DFT (PBE) predicts that Lu3Fe2Si3 (space group No. 63) has a formation energy of -0.70 eV per atom. SCAN predicts that WCoAl2 (space group No. 123) (remark: doubtful: it includes the strain energy of another functional's geometry) has a formation energy of -0.30 eV per atom. DFT (PBEsol) predicts that Ga2NP (space group No. 115) has a formation energy of -0.28 eV per atom. PET-MAD-S 1.6 (machine-learned potential) predicts that TaW (space group No. 74) has a formation energy of -0.08 eV per atom. DFT (PBE) predicts that V9GaGeSi (space group Pmm2) has a formation energy of -0.32 eV per atom. PET-OMat-S (machine-learned potential) gives LiCo3C (space group No. 221) a formation energy of 0.04 eV per atom. DFT (r2SCAN) gives BaTi2HfO6 (space group No. 155) (remark: doubtful: it includes the strain energy of another functional's geometry) a formation energy of -3.12 eV per atom. DFT (PBE) predicts that CuCo2Ni (space group No. 166) has a formation energy of 0.07 eV per atom.